Computed values

ScYSe2 (R-3m) | r²SCAN+rVV10 | density: 5.54 g/cm³ | energy above competing phases: 25 meV/atom | cohesive energy: 5.42 eV/atom | states at Fermi level: 0.54 per eV per atom
monoclinic TaS3 (P21/m) | r²SCAN+rVV10 | density: 6.14 g/cm³ | energy above competing phases: -58 meV/atom | cohesive energy: 5.36 eV/atom | states at Fermi level: 0.10 per eV per atom [experiment: density = 6.2 g/cm³ (monoclinic, X-ray diffraction)]
Mn4Ni15Sb (P4/mmm) | r2SCAN | density: 8.84 g/cm³ | energy above competing phases: 10 meV/atom | cohesive energy: 4.44 eV/atom | states at Fermi level: 0.48 per eV per atom
PbCaO2 (Pmmn) | r²SCAN+rVV10 | density: 6.25 g/cm³ | energy above competing phases: 202 meV/atom | cohesive energy: 4.83 eV/atom